rev-vdW-DF2 gives a sheet of orthorhombic CoSBr [Pmmn] (1 layer) an electron work function of 5.88 eV. DFT (PBEsol) gives tetragonal VFe2Co(110) [P4/mmm] (4.0 Å film) (remark: doubtful) an electron work function of 4.85 eV.